Calculations on Na on Ga's site in zinc-blende GaAs in F-43m (charge -1, spin 1/2, about C3v symmetry, nucleus: Na with 4 As at 2.65 to 2.68 Å, part of the defect, 2.68 Å from the atom with the most spin) with HSE06 (remark: the isotropic part lacks core polarization) yield an a_iso(²³Na) of 15.9 MHz and an anisotropic ²³Na hyperfine constant b (A∥ = a + 2b) of 9.04 MHz.
With PBEsol on HSE06 geometries, we obtain for an Al_{Si}-Na_{i} pair in quartz (silicon(IV) oxide) in P3221, No. 154 (charge +1, spin 1/2, about C1 symmetry, nucleus: Na with 6 O at 2.18 to 2.55 Å, part of the defect, 3.45 Å from the atom with the most spin) (remark: HSE06, which gave the structure, may spread the hole too far; the isotropic part lacks core polarization) an a_iso(²³Na) of -0.14 MHz and an anisotropic ²³Na hyperfine constant b (A∥ = a + 2b) of 0.29 MHz.
Calculations on a Na_{Zn}-v_{O} pair in zinc monoxide (charge 0, spin 1/2, about Cs symmetry, nucleus: Na with 3 O at 2.16 to 2.18 Å, part of the defect, 3.27 Å from the atom with the most spin) with HSE06 (remark: this charge is never the stable one; the isotropic part lacks core polarization) yield an a_iso(²³Na) of 48.0 MHz and an anisotropic ²³Na hyperfine constant b (A∥ = a + 2b) of 5.32 MHz.